Simulation summary

gaseous SF3, name: sulfur trifluoride by r2SCAN-D4//ωB97X-D3(BJ) (remark: this method's mean absolute error is over its lab check's limit) => adiabatic electron affinity (EA_a) 2.69 eV
gaseous CH2FCl, name: chlorofluoromethane by B2GP-PLYP-D3(BJ)//ωB97X-D3(BJ) (remark: not checked against measurements) => adiabatic electron affinity for forming the anion as weakly bound fragments 0.36 eV
gaseous ZnEt(OMe), name: ethyl(methoxo)zinc by PBE0-D3(BJ)//ωB97X-D3(BJ) (remark: not checked against measurements; the ion is at best metastable) => adiabatic electron affinity (EA_a) -0.06 eV, anion vertical detachment energy 0.76 eV
gaseous MoCl(NH2), name: amidochloromolybdenum by r2SCAN-D4//ωB97X-D3(BJ) (remark: not checked against measurements; a ground state's spin is unsure) => adiabatic electron affinity (EA_a) 1.10 eV, anion vertical detachment energy 1.55 eV
gaseous SF5CF2 by ωB97M-V//ωB97X-D3(BJ) (remark: not checked against measurements) => adiabatic electron affinity for forming the anion as weakly bound fragments 3.16 eV
gaseous YCl2(NHMe2), name: dichloro(dimethylamine)yttrium by ωB97M-V//ωB97X-D3(BJ) (remark: not checked against measurements) => adiabatic electron affinity (EA_a) 0.76 eV
gaseous Ru(EtCp)Me, name: (ethylcyclopentadienyl)(methyl)ruthenium by r2SCAN-D4//ωB97X-D3(BJ) (remark: not checked against measurements; a ground state's spin is unsure) => adiabatic electron affinity (EA_a) 0.39 eV, anion vertical detachment energy 0.69 eV
gaseous SnMe3(NEt2), name: (diethylamido)trimethyltin by ωB97M-V//ωB97X-D3(BJ) (remark: not checked against measurements; the ion is at best metastable) => adiabatic electron affinity (EA_a) -0.53 eV, anion vertical detachment energy 1.01 eV
gaseous CF3COOH, name: trifluoroacetic acid by ωB97M-V//ωB97X-D3(BJ) (remark: the ion is at best metastable) => adiabatic electron affinity (EA_a) -0.04 eV
gaseous BMe2(StBu), name: (tert-butanethiolato)dimethylborane by B2GP-PLYP-D3(BJ)//ωB97X-D3(BJ) (remark: not checked against measurements; the ion is at best metastable) => adiabatic electron affinity (EA_a) -0.63 eV, anion vertical detachment energy 0.28 eV
gaseous SiH3SiH2SiH2SiH2 by ωB97M-V//ωB97X-D3(BJ) (remark: not checked against measurements) => adiabatic electron affinity (EA_a) 2.16 eV
gaseous TiOF, name: fluorooxotitanium by CCSD(T)//ωB97X-D3(BJ) (remark: not checked against measurements; a ground state's spin is unsure) => adiabatic electron affinity (EA_a) 1.44 eV, anion vertical detachment energy 1.44 eV
gaseous GaMe2(vinyl), name: dimethyl(vinyl)gallium by B2GP-PLYP-D3(BJ)//ωB97X-D3(BJ) (remark: not checked against measurements; the ion is at best metastable) => adiabatic electron affinity (EA_a) -0.06 eV, anion vertical detachment energy 0.65 eV
gaseous SbH2Et, name: ethyldihydridoantimony by B2GP-PLYP-D3(BJ)//ωB97X-D3(BJ) (remark: not checked against measurements; the ion is at best metastable) => adiabatic electron affinity (EA_a) -0.76 eV, anion vertical detachment energy 0.25 eV
gaseous Hf(NMe2)2(NEtMe), name: bis(dimethylamido)(ethylmethylamido)hafnium by B2GP-PLYP-D3(BJ)//ωB97X-D3(BJ) (remark: not checked against measurements; more diffuse functions might bind the anion more) => adiabatic electron affinity (EA_a) 0.20 eV, anion vertical detachment energy 0.27 eV
gaseous BCl2(NHtBu), name: (tert-butylamino)dichloroborane by PBE0-D3(BJ)//ωB97X-D3(BJ) (remark: not checked against measurements; the ion is at best metastable; a dipole-bound anion wouldn't show in this basis) => adiabatic electron affinity (EA_a) -0.51 eV
gaseous InH3(NHMe2), name: (dimethylamine)trihydridoindium by B2GP-PLYP-D3(BJ)//ωB97X-D3(BJ) (remark: not checked against measurements; the ion is at best metastable; a dipole-bound anion wouldn't show in this basis) => adiabatic electron affinity for forming the anion as weakly bound fragments -0.19 eV
gaseous OH, name: hydroxyl radical by r2SCAN-D4//ωB97X-D3(BJ) (remark: this method's mean absolute error is over its lab check's limit) => adiabatic electron affinity (EA_a) 1.61 eV
gaseous Ru(iPrCp), name: (isopropylcyclopentadienyl)ruthenium by B2GP-PLYP-D3(BJ)//ωB97X-D3(BJ) (remark: not checked against measurements; a ground state's spin is unsure) => adiabatic electron affinity (EA_a) 0.53 eV, anion vertical detachment energy 0.51 eV
gaseous CF3OCHF2, name: difluoromethyl trifluoromethyl ether by B2GP-PLYP-D3(BJ)//ωB97X-D3(BJ) (remark: not checked against measurements) => adiabatic electron affinity for forming the anion as weakly bound fragments 0.58 eV, anion VDE (anion is a weakly bound complex of fragments) 5.83 eV
gaseous CF2CFCCF2 by ωB97M-V//ωB97X-D3(BJ) (remark: not checked against measurements) => adiabatic electron affinity (EA_a) 2.31 eV
gaseous NO3, name: the neutral radical of the nitrato ligand by CCSD(T)//ωB97X-D3(BJ) => adiabatic electron affinity (EA_a) 3.99 eV
gaseous NMe2, name: dimethylaminyl radical by ωB97M-V//ωB97X-D3(BJ) => adiabatic electron affinity (EA_a) 0.47 eV
gaseous SnH2(NCO), name: dihydrido(isocyanato)tin by ωB97M-V//ωB97X-D3(BJ) (remark: not checked against measurements) => adiabatic electron affinity (EA_a) 2.68 eV
gaseous SiH(NHtBu), name: (tert-butylamido)hydridosilicon by B2GP-PLYP-D3(BJ)//ωB97X-D3(BJ) (remark: not checked against measurements; more diffuse functions might bind the anion more; the ion is at best metastable) => adiabatic electron affinity (EA_a) -0.06 eV, anion vertical detachment energy 0.12 eV
gaseous SiMe(OH), name: hydroxo(methyl)silicon by PBE0-D3(BJ)//ωB97X-D3(BJ) (remark: not checked against measurements; more diffuse functions might bind the anion more; the ion is at best metastable) => adiabatic electron affinity (EA_a) 0.15 eV, anion vertical detachment energy 0.25 eV
gaseous SiMe2(Me-amd), name: (N,N'-dimethylacetamidinato)dimethylsilicon by ωB97M-V//ωB97X-D3(BJ) (remark: not checked against measurements) => adiabatic electron affinity (rearranged anion) 0.82 eV
gaseous AsH2I, name: iodoarsine by B2GP-PLYP-D3(BJ)//ωB97X-D3(BJ) (remark: not checked against measurements) => adiabatic electron affinity (EA_a) 1.26 eV
gaseous CuCp(N2), name: (cyclopentadienyl)(dinitrogen)copper by ωB97M-V//ωB97X-D3(BJ) (remark: not checked against measurements; the ion is at best metastable) => adiabatic electron affinity (EA_a) -0.12 eV, anion vertical detachment energy 0.81 eV
gaseous BeF2, name: beryllium difluoride by r2SCAN-D4//ωB97X-D3(BJ) (remark: not checked against measurements; the ion is at best metastable) => adiabatic electron affinity (EA_a) 0.09 eV, anion vertical detachment energy 0.68 eV
gaseous Ti(NMe2)2(OH), name: bis(dimethylamido)(hydroxo)titanium by r2SCAN-D4//ωB97X-D3(BJ) (remark: not checked against measurements; a ground state's spin is unsure) => adiabatic electron affinity (EA_a) -0.02 eV, anion vertical detachment energy 0.22 eV
gaseous TeO2Cl, name: chlorodioxotellurium by PBE0-D3(BJ)//ωB97X-D3(BJ) (remark: this method's mean absolute error is over its lab check's limit) => adiabatic electron affinity (EA_a) 4.33 eV